compound	case	theory	remark	quadrupole coupling C_Q of ¹⁷O [MHz]	field-gradient asymmetry η
amorphous InGaZnO4 generated with a cooling rate of 3 K/ps	O atom (bonded to 3 Ga and 1 Zn; 3.00 Å from the defect) at an O vacancy holding two H (charge 0; as two H on metals; the missing O was bonded to 2 In and 1 Ga; nearest metals Ga at 1.9 Å, In at 2.0 Å, In at 2.5 Å, Zn at 3.1 Å and Ga at 3.4 Å)	r2SCAN	such values missed their lab check; a learned potential made the glass	2.97	0.83